First-principles data

According to PBEsol, the band of the rock of CH3 bonded to C (mixed with the C-C stretch of CH2 bonded to C and Si; wag of CH2 bonded to C and Si; the highest in wavenumber of 3 such; one mode per cell) at the reacting site after the step Si-H* + Si(nPr)Cl3 → Si-Si(nPr)Cl2* + HCl on H/Si(100)-(2×1) at 1 ML coverage (one H on each dimerized Si) (A_cell = 1.2 nm²) (remark: the product may have lower forms) has a band position (harmonic approximation) of 1059 1/cm.
According to rev-vdW-DF2, the band of the bend of NH bonded to Hf and N (mixed with the twist of NH2 bonded to Hf and N; the higher in wavenumber of 2 such; one mode per cell) at the reacting site after the step O-HfCl3* + N2H4 → O-HfCl2(NHNH2)* + HCl (earlier: HfCl4 binds at O-H and loses Cl as HCl) on α-cristobalite SiO2(101) with 4.9 single silanols per nm² (1.6 nm² cell) (remark: such values missed their lab check in r2SCAN+rVV10; the product may have lower forms) has a band position (harmonic approximation) of 1307 1/cm.
At the PBEsol level, the band of the N-H stretch of hydrogen-bonded NH bonded to two Si (the higher in wavenumber of 2 such; one mode per cell) at the reacting site after the step N-H* + SiMe3Cl → N-SiMe2Cl* + CH4 on β-Si₃N₄(0001) functionalized with NH₂ at 6.0/nm² and NH at 6.0/nm² (A_cell = 1.5 nm²) (remark: such values missed their lab check in r2SCAN+rVV10; the product may have lower forms) shows a band position (harmonic approximation) of 3093 1/cm.